Computed values

cubic OsTa$_3$ (Pm$\bar{3}$n) was studied in DFT (r2SCAN), where its bulk modulus equals 264 GPa.
monoclinic Y$_6$GeTe$_3$Se$_2$ (C2/m) was studied in DFT (PBEsol), where its bulk modulus equals 72 GPa.
In experiments on UAs (Pm-3m), the bulk modulus is 121.6 GPa (8-coordinate, high-pressure phase). Within DFT (r2SCAN), CsCl-type UAs is found to have a bulk modulus of 102 GPa.
Within MACE-MPA-0 (machine-learned potential), Nb5C4N (R-3m) is found to have a bulk modulus of 324 GPa.
orthorhombic Cu$_3$SbS$_4$ (Amm2) (Ima2 ordering) was studied in SevenNet-l3i5 (machine-learned potential), where its bulk modulus equals 58 GPa.
Within DFT (PBEsol), orthorhombic NiPt (Pmmn) is found to have a bulk modulus of 251 GPa.
Within optB86b-vdW, Fe3Si (Fm-3m) is found to have a bulk modulus of 220 GPa.
tetragonal Na$_4$SeO$_5$ (I4) was studied in MACE-MPA-0 (machine-learned potential), where its bulk modulus equals 36 GPa.
monoclinic AlBr$_2$I (C2/m) was studied in HSE06+D3, where its bulk modulus equals 15 GPa.
rhombohedral Ni$_{17}$La$_2$ (R$\bar{3}$m) was studied in DFT (PBEsol), where its bulk modulus equals 168 GPa.
monoclinic Y$_2$Ba$_2$O$_5$ (P2$_1$/c) was studied in SevenNet-l3i5 (machine-learned potential), where its bulk modulus equals 43 GPa.
monoclinic GaInCl$_6$ (C2) (at the lattice parameters of InAlCl$_6$) was studied in rev-vdW-DF2, where its bulk modulus equals 21 GPa.
Within rVV10, monoclinic VHf$_2$Te$_6$ (C2/m) is found to have a bulk modulus of 29 GPa.
Within DFT (r2SCAN), tetragonal In$_5$PSb$_4$ (I$\bar{4}$) (at a pressure of 3 GPa) is found to have a bulk modulus of 61 GPa.
triclinic NbMn$_2$MgO$_6$ (P1) was studied in hybrid DFT (HSE06), where its bulk modulus equals 155 GPa.
LaCu2Ga2 (P4/nmm) was studied in DFT (PBEsol), where its bulk modulus equals 96 GPa.
TaV4Mo (Cmmm) was studied in DFT (PBEsol), where its bulk modulus equals 210 GPa.
Within SevenNet-l3i5 (machine-learned potential), monoclinic Ga$_5$Zn$_2$Hf$_4$ (P2/m) is found to have a bulk modulus of 107 GPa.
Within DFT (r2SCAN), tetragonal Mo$_8$Hf (I4/mmm) is found to have a bulk modulus of 244 GPa.
cubic BiCu$_3$Se$_4$ (P$\bar{4}$3m) was studied in MACE-MPA-0 (machine-learned potential), where its bulk modulus equals 50 GPa.
YIn2AlN4 (C2/m) was studied in PET-OMat-S (machine-learned potential), where its bulk modulus equals 160 GPa.
Within DFT (PBEsol), tetragonal CuSrSb (P4/nmm) (remark: doubtful: differences from other cells or methods may come from unequal k-meshes, smearings or other settings) is found to have a bulk modulus of 51 GPa.
tetragonal Al$_3$N$_2$As (I$\bar{4}$m2) was studied in DFT (PBEsol), where its bulk modulus equals 135 GPa.
Within MACE-MPA-0 (machine-learned potential), Hf3ZrO2Te2 (P3m1) is found to have a bulk modulus of 132 GPa.
Within DFT (PBEsol), triclinic BaSbH (P1) is found to have a bulk modulus of 31 GPa.
Within DFT (PBEsol), tetragonal CuAg$_5$ (P4/mmm) is found to have a bulk modulus of 124 GPa.
Within WC, InAl2 (P-3m1) is found to have a bulk modulus of 58 GPa.
Within PET-OMat-S (machine-learned potential), tetragonal Cu$_8$Nb (I4/mmm) is found to have a bulk modulus of 141 GPa.
Within DFT (PBEsol), Ga2Al5P4Bi3 (R3m) is found to have a bulk modulus of 59 GPa.
Mn5Ni6Al (Immm) was studied in MACE-MPA-0 (machine-learned potential), where its bulk modulus equals 155 GPa.
tetragonal PdIrMnTi (P4$_2$/mmc) was studied in PET-OMat-S (machine-learned potential), where its bulk modulus equals 151 GPa.
Within DFT (r2SCAN), hexagonal SnPdU (P6/mmm) is found to have a bulk modulus of 118 GPa.